Simulation summary

BaRuV2O8 in #164 | r2SCAN meta-GGA | theoretical electronic band gap: 0.0 eV